DFT results

Compound & Space group & Case & observed & Theory & Theoretical band gap [eV] \\
\hline
BiFSrZn & P4/nmm, No. 129 & under biaxial strain of +1.5% in the (001) plane & - & HSE06 & 0.35 \\
Fe2O4Zn & Imma, No. 74 & - & Fe2O4Zn (Fd-3m): optical gap = 1.9 eV & HSE06 & 2.69 \\
Cu3Mn3Se8 & R-3m, No. 166 & 120° magnetically ordered state & - & HISS & 0.00 \\
Au2CuTa & P4/mmm, No. 123 & - & - & PBEsol & 0.00 \\
ordered Hf0.5Ti0.5NiCuIn & I-4, No. 82 & - & - & BEEF-vdW & 0.00 \\
hexagonal perovskite BaNiO3 & - & under biaxial strain of +1% in the (11-20) plane & - & HSE06 & 3.21 \\
GeHfO3 & Pm-3m, No. 221 & - & - & MS-PBEl & 1.58 \\
Ba3O & Cmme, No. 67 & - & - & SCAN+rVV10 & 0.00 \\
K2CuAuC4 & P4/mmm & - & - & PBEsol+D3(BJ)+SOC & 1.64 \\
Co3Hf2Si4 & P-3m1, No. 164 & - & - & WC & 0.00 \\
ordered Zr0.5Ti0.5GeO4 & I-4, No. 82 & under biaxial strain of -1.2% in the (001) plane & - & HSE06 & 4.51 \\
β-Si2U & - & under biaxial strain of +1% in the (10-10) plane & - & HSE06 & 0.00 \\
ordered In0.25Al0.75P & P3m1, No. 156 & - & - & HSE06 & 2.16 \\
BiIrO4 & C2/c, No. 15 & - & - & MS2 & 0.00 \\
S2Se2SnZr & P3m1, No. 156 & +2.4% biaxial (0001) strain at constant perpendicular cell length & - & HSE06@PBE & 1.46 \\
F7PSn & P-1, No. 2 & - & - & GW (G₀W₀@PBEsol) & 7.76 \\